DFT results

Hf<sub>2</sub>RuCu (Fm-3m) by GGA-PBEsol → lowest optical phonon at the zone centre (negative if imaginary) 118.5 cm⁻¹
Mg<sub>2</sub>Cd<sub>2</sub>SeTe<sub>3</sub> (Amm2) by LDA → hole mass (harmonic mean over directions) 0.293 m_e
Li<sub>2</sub>CaOSe (P4/mmm) by r²SCAN → formation energy -2.10 eV/atom
HfZr<sub>3</sub>C (Pm-3m) by PET-OMAD-S (machine-learned potential) → shear modulus (Hill average) 57.42 GPa, Young's modulus (Hill average) 149.3 GPa, elastic constant C11 211.7 GPa, elastic constant C12 81.24 GPa, elastic constant C44 52.73 GPa, Poisson's ratio (Hill average) 0.300
Rb<sub>2</sub>BeO<sub>2</sub> (Ibam) by GGA-PBEsol (remark: without LO-TO splitting) → highest zone-center phonon 777 cm-1
Ga<sub>3</sub>NPAs (P3m1), at 5 GPa by rev-vdW-DF2 → volume 17.4 Å³/atom
Mg<sub>3</sub>CdTeS<sub>3</sub> (R3m), -1% strain applied along the [11-20] axis by r2SCAN50 → calculated smallest direct gap 4.944 eV
Zr<sub>2</sub>CuPdAl<sub>2</sub> (C2/m) by EAM (force field) → shear modulus (Hill average) 35.60 GPa, Young's modulus (Hill average) 97.52 GPa, Poisson's ratio (Hill average) 0.370, longitudinal speed of sound in a polycrystal 5.156 km/s, transverse speed of sound in a polycrystal 2.344 km/s, elastic Debye temperature 303.8 K
Sr<sub>3</sub>PbS<sub>4</sub> (Pmmm), lattice fixed to that of Sr<sub>3</sub>PbSe<sub>4</sub> by r²SCAN → lowest optical phonon at the zone centre (negative if imaginary) -88.79 cm⁻¹, mean electronic relative permittivity 5.410, long-wavelength refractive index (mean over directions) 2.326
MgGa2SeS2Te (P1) by LDA → formation energy -0.79 eV/atom
ZnHg<sub>2</sub>Te<sub>3</sub> (I2<sub>1</sub>2<sub>1</sub>2<sub>1</sub>) by mBEEF (remark: doubtful: it includes the strain energy of another functional's geometry) → formation energy -0.19 eV/atom
In2Ga3P5 (I-4m2), on the lattice of In2Ga3As5 by HSE → calculated band gap 1.17 eV [lab value: Ga0.6In0.4P (alloy, F-43m): optical gap = 1.85 eV (continuous film 3-3.5 nm thick on GaP(111), made by In ion implantation and annealing, optical absorption edge extrapolation)]
L12-ordered AgCu<sub>3</sub> by HSE → longitudinal speed of sound in a polycrystal 4.287 km/s, transverse speed of sound in a polycrystal 2.124 km/s, elastic Debye temperature 298.1 K
BaCaLa<sub>2</sub>Au (P4/mmm) by r²SCAN → density of states within about 0.2 eV of the Fermi level 1.246 states/eV per atom, Drude plasma energy (mean over directions) 2.638 eV, Drude plasma energy (in the basal plane) 2.645 eV, Drude plasma energy (along c) 2.625 eV, resistivity times mean free path, ρλ (mean over directions) 22.45 10⁻¹⁶ Ω m², resistivity times mean free path, ρλ (in the basal plane) 22.54 10⁻¹⁶ Ω m²
Sn<sub>2</sub>Ge<sub>7</sub>Si<sub>3</sub> (P3m1) by LDA+SOC (remark: doubtful: it includes the strain energy of another functional's geometry) → formation energy 0.09 eV/atom
LaPdZn<sub>2</sub>Si (Imm2) by GGA-PBEsol → formation energy -0.63 eV/atom
PbB<sub>2</sub>SnO<sub>6</sub> (R-3) by HSE → elastic Debye temperature 418.6 K
HfPdNi<sub>2</sub>Ge<sub>2</sub> (P4mm), (001) biaxial strain, ε = +2% by GGA-PBEsol (remark: doubtful) → Drude plasma energy (along c) 2.886 eV
GdSiO (C2/m), +1% strain applied along the [11-20] axis by HSE → calculated band gap 1.00 eV
Cu7Sn (Fm-3m) by r²SCAN → formation energy 0.06 eV/atom
CaLaPdZn (F-43m) by HSE → formation energy -0.55 eV/atom
V<sub>3</sub>FeO<sub>6</sub> (R3) by BEEF-vdW → density of states within about 0.4 eV of the Fermi level 0.886 states/eV per atom, spin polarisation near the Fermi level 32.55 %, largest spin moment on one atom 3.469 μB, energy of mixing from Fe2O3 and V2O3 in the R-3c structure -34.62 meV/atom
BaIn<sub>2</sub>O<sub>4</sub> (I4<sub>1</sub>/amd) by SevenNet-l3i5 (machine-learned potential) → bulk modulus 106 GPa
YbCd<sub>2</sub>Sb<sub>2</sub> (P-3m1) by r²SCAN → volume 28.4 Å³/atom